Computed values

gaseous MoO2(OEt), name: ethoxodioxomolybdenum by r²SCAN-D4//ωB97X-D3(BJ) (remark: not checked against measurements) => vertical ionization energy 8.66 eV, adiabatic ionization energy (AIE) 8.35 eV, electron affinity at the fixed neutral geometry 1.35 eV, adiabatic electron affinity (AEA) 1.58 eV, vertical photodetachment energy of the anion 1.64 eV
gaseous WO2(OiPr)2, name: diisopropoxodioxotungsten by PBE0-D3(BJ)//ωB97X-D3(BJ) (remark: not checked against measurements) => vertical ionization energy 10.05 eV, adiabatic ionization energy (AIE) 9.58 eV, adiabatic electron affinity (AEA) 0.78 eV, vertical photodetachment energy of the anion 2.09 eV
gaseous Ni(CO)3(PF3), name: tricarbonyl(trifluorophosphine)nickel by r²SCAN-D4//ωB97X-D3(BJ) (remark: not checked against measurements; the double hybrid and the other functionals disagree) => vertical ionization energy 9.11 eV, adiabatic ionization energy (AIE) 8.77 eV
gaseous InF3(SMe2), name: (dimethyl sulfide)trifluoroindium by r²SCAN-D4//ωB97X-D3(BJ) (remark: not checked against measurements) => vertical ionization energy 10.44 eV, adiabatic ionisation potential (AIP) for forming the cation as weakly bound fragments 9.21 eV, electron affinity at the fixed neutral geometry 0.28 eV, adiabatic electron affinity (AEA) 1.47 eV, vertical photodetachment energy of the anion 2.75 eV
gaseous SeCl(NH2), name: amidochloroselenium by PBE0-D3(BJ)//ωB97X-D3(BJ) (remark: not checked against measurements) => vertical ionization energy 9.00 eV, adiabatic ionization energy (AIE) 8.63 eV, adiabatic electron affinity (optimised anion fragmented but still loosely held together) 1.73 eV, vertical detachment energy (VDE) of the anion as a loosely bound fragment complex 3.96 eV
gaseous Mg(OMe)2, name: dimethoxomagnesium by B2GP-PLYP-D3(BJ)//ωB97X-D3(BJ) (remark: not checked against measurements) => vertical ionization energy 9.41 eV, adiabatic ionization energy (AIE) 9.29 eV, adiabatic electron affinity (AEA) 0.31 eV, vertical photodetachment energy of the anion 1.17 eV
gaseous phenol by ωB97M-V//ωB97X-D3(BJ) => vertical ionization energy 8.54 eV, adiabatic ionization energy (AIE) 8.32 eV
gaseous SnCl4(PMe3), name: tetrachloro(trimethylphosphine)tin by B2GP-PLYP-D3(BJ)//ωB97X-D3(BJ) (remark: not checked against measurements) => vertical ionization energy 9.60 eV, adiabatic ionisation potential (AIP) for forming the cation as weakly bound fragments 8.29 eV, electron affinity at the fixed neutral geometry 0.80 eV, adiabatic electron affinity (AEA) 1.92 eV, vertical photodetachment energy of the anion 3.33 eV
gaseous Ir(O)H, name: hydridooxoiridium by r²SCAN-D4//ωB97X-D3(BJ) (remark: not checked against measurements) => vertical ionization energy 9.36 eV, adiabatic ionization energy (AIE) 9.34 eV, electron affinity at the fixed neutral geometry 1.75 eV, adiabatic electron affinity (AEA) 1.98 eV, vertical photodetachment energy of the anion 2.18 eV
gaseous CuH, name: copper monohydride by ωB97M-V//ωB97X-D3(BJ) (remark: not checked against measurements) => vertical ionization energy 9.39 eV, adiabatic ionization energy (AIE) 9.38 eV, electron affinity at the fixed neutral geometry 0.29 eV, adiabatic electron affinity (AEA) 0.32 eV, vertical photodetachment energy of the anion 0.37 eV
gaseous TaCl4(OtBu), name: (tert-butoxo)tetrachlorotantalum by PBE0-D3(BJ)//ωB97X-D3(BJ) (remark: not checked against measurements) => vertical ionization energy 10.08 eV, adiabatic ionization energy (AIE) 9.39 eV, electron affinity at the fixed neutral geometry 1.67 eV, adiabatic electron affinity (AEA) 1.94 eV, vertical photodetachment energy of the anion 2.27 eV
gaseous Si(allyl)(OMe)3, name: (allyl)trimethoxysilane by B2GP-PLYP-D3(BJ)//ωB97X-D3(BJ) (remark: not checked against measurements) => vertical ionization energy 9.14 eV, adiabatic ionisation energy to the rearranged cation 8.25 eV
gaseous MoO2(OH), name: hydroxodioxomolybdenum by ωB97M-V//ωB97X-D3(BJ) (remark: not checked against measurements) => vertical ionization energy 9.35 eV, adiabatic ionization energy (AIE) 9.05 eV, electron affinity at the fixed neutral geometry 1.75 eV, adiabatic electron affinity (AEA) 1.98 eV, vertical photodetachment energy of the anion 2.11 eV
gaseous TiF4(NCMe), name: (acetonitrile)tetrafluorotitanium by PBE0-D3(BJ)//ωB97X-D3(BJ) (remark: not checked against measurements) => vertical ionization energy 12.70 eV, adiabatic ionisation energy to the rearranged cation 10.62 eV, electron affinity at the fixed neutral geometry 0.34 eV, adiabatic electron affinity (optimised anion fragmented but still loosely held together) 1.59 eV, vertical detachment energy (VDE) of the anion as a loosely bound fragment complex 3.11 eV
gaseous RuO(OH)2, name: dihydroxooxoruthenium by r²SCAN-D4//ωB97X-D3(BJ) (remark: not checked against measurements; a ground state's spin is unsure) => vertical ionization energy 9.29 eV, adiabatic ionization energy (AIE) 9.01 eV, electron affinity at the fixed neutral geometry 1.67 eV, adiabatic electron affinity (AEA) 1.89 eV
gaseous ZrCpBr3, name: tribromo(cyclopentadienyl)zirconium by B2GP-PLYP-D3(BJ)//ωB97X-D3(BJ) (remark: not checked against measurements) => vertical ionization energy 9.48 eV, adiabatic ionization energy (AIE) 9.17 eV, electron affinity at the fixed neutral geometry 0.76 eV, adiabatic electron affinity (AEA) 1.22 eV, vertical photodetachment energy of the anion 1.49 eV